We ran r2SCAN-D4//ωB97X-D3(BJ) on the gas-phase ligand-exchange reaction ScBr3 + AlCl3 → ScBr2Cl + AlBrCl2 (remark: not checked against measurements) and found that its Δ_rH(298 K) is 2.7 kJ/mol. We ran transition-state theory on optB88-vdW//r2SCAN+rVV10 on the reaction Ru(EtCp)(NC4H4) → Ru(EtCp)* + NC4H4* (Ru(EtCp)(NC4H4) = (ethylcyclopentadienyl)(pyrrolyl)ruthenium) at a full inhibitor layer of butanethiol (bound by BuSH → C4H9S* + ½ H2; 5.7 per nm²) on pristine Ru(0001) (1.57 nm² cell, gas at 10 Pa) (remark: not checked against measurements; from a constrained structure, not a true saddle; the final products' energy is unknown; the inhibitors move aside, over an unknown barrier; with estimated vibrations) and found that its log10(net TOF / s⁻¹) at 150 °C, without competing reactions is -66.3, its log10(net TOF / s⁻¹) at 250 °C, without competing reactions is -53.9 and its log10(net TOF / s⁻¹) at 350 °C, without competing reactions is -45.4. When the band of the bend of OH bonded to two Al (the lower in wavenumber of 2 such; 5 modes per cell) on OH-terminated α-Al2O3(0001) with 15.3 bridging OH nm⁻² (1.4 nm² cell) is calculated with r2SCAN+rVV10 (remark: such values missed their lab check in r2SCAN+rVV10), the lower end of the band's harmonic frequency range is 726 cm⁻¹ and the harmonic frequency ω of the band's highest-frequency mode is 769 cm⁻¹. We ran DD-PBE0 on HSE06 geometries on an aluminum-vacancy complex in silicon (charge -2, spin 1/2, about C2h symmetry) and found that its spin population summed over all Al atoms is 0.03 electrons and its spin population summed over all Si atoms is 0.97 electrons. When gaseous RuS2⁻ (quartet, anion of: ruthenium disulfide) is calculated with B2GP-PLYP-D3(BJ)//ωB97X-D3(BJ) (remark: a ground state's spin is unsure), the electronic spin-state splitting E_doublet − E_quartet is -0.05 eV. When N_S in free-standing monolayer 2H-WS2 under 4% biaxial tensile strain is calculated with rev-vdW-DF2 (remark: such values missed their lab check), the trap level E_t − E_v (0/+) is -0.15 eV, the trap depth E_c − E_t (0/+) is 1.16 eV, the charge-state transition energy E(+1/0) on the absolute vacuum scale is -5.89 eV, the trap level E_t − E_v (-/0) is 0.67 eV, the trap depth E_c − E_t (-/0) is 0.33 eV and the charge-state transition energy E(0/-1) on the absolute vacuum scale is -5.06 eV. When Si substituting for Mo at the coincidence interface of tetragonal MoSi2(110) with Ti-terminated TiN(111) (one antisite atom per 0.71 nm², matched at 4:9 surface cells, rotated by 0.1°, TiN strained by 0.9% and 0.6%) is calculated with DFT (r2SCAN) (remark: not checked against measurements; an idealized interface, with no sites tried inside the TiN; the conductor would break within itself first), the free-surface segregation energy of an antisite atom from a substitutional site in bulk MoSi2 to the MoSi2 fracture surface (negative if bound) is -4.63 eV. We ran DFT (PBEsol) on B on the Si site at the Si-terminated CoSi2(111)/Si-terminated 3C-SiC(111) coincidence interface (one solute atom per 1.10 nm², matched at 9:13 surface cells, rotated by 13.9°, SiC strained by 1.5% and 1.5%) (remark: the same calculation in r2SCAN missed its lab check; an idealized interface, with no sites tried inside the SiC) and found that its Δ(2γ_int) per solute atom in the Rice-Wang model, solute on the CoSi2 fracture surface (negative = embrittling) is -0.01 eV. We ran DFT (LDA) on perovskite BaTiO3 with 7 Hf for Ti in 8 formula units (one quasi-random cell, stress-free, space group P4/m, pseudocubic axes a ≤ b ≤ c) (remark: the same calculation in r2SCAN+rVV10 missed its lab check; its symmetry isn't settled) and found that its frequency of the soft mode polarized along a is 74 cm⁻¹, its frequency of the b-polarised soft phonon is 74 cm⁻¹, its polar soft-mode frequency ω_SM along c is 72 cm⁻¹, its Δε_soft/ε_ion along a is 0.61, its relative contribution of the soft mode to the lattice dielectric constant along b is 0.61 and its soft-mode dielectric strength normalised to the sum over all polar phonons (E ∥ c) is 0.62. When a free-standing (001) film of 6 cation layers cut from brookite (Pbca) TiO2 (indexed on a 9.2 × 5.4 × 5.1 Å cell, with 5 HF taken up on each face per 50 Å² cell) is calculated with PBEsol on r2SCAN+rVV10 geometries (remark: not checked against measurements), the surface energy (mean of both faces, relative to the crystal and free HF at 0 K) is -1.1 J m-2 and the average adsorption energy E_ads per HF molecule, referenced to the clean slab (negative if favourable) is -1.310 eV. We ran BEEF-vdW on rescaled rev-vdW-DF2 geometries on Br in place of one Ti atom 4.5 Å below the Ti(0001) surface (remark: the same calculation in rev-vdW-DF2 missed its lab check on pure metals; magnetic, but relaxed without spin) and found that its formation energy of substitutional Br on the Ti site relative to HBr(g) − 1/2 H2(g) and Ti(s) is 1.09 eV. We ran LAK on r2SCAN geometries on an In atom (neighbours O at 2.11, 2.15, 2.16, 2.18, 2.23 and 2.33 Å; nearest metal In at 3.07 Å; 3.88 Å from the defect) at an O vacancy (charge +1; the missing O was bonded to 2 In and 2 Zn; nearest metals In at 2.1 Å, Zn at 2.2 Å, In at 2.3 Å, Zn at 2.5 Å and Zn at 3.5 Å) in a-In–Ga–Zn–O with cation ratio In:Ga:Zn = 2:1:1 (remark: not checked against measurements; a learned potential made the glass; it may ionize in a larger cell; the isotropic part lacks core polarization; this form is never the stable one in HSE06) and found that its ¹¹⁵In hyperfine tensor average (A_xx + A_yy + A_zz)/3 is 48.9 MHz, its smallest-magnitude principal value of the ¹¹⁵In hyperfine tensor is 48.6 MHz, its second-strongest principal hyperfine coupling to the indium-115 nucleus is 48.9 MHz and its principal ¹¹⁵In hyperfine coupling constant of greatest magnitude is 49.2 MHz.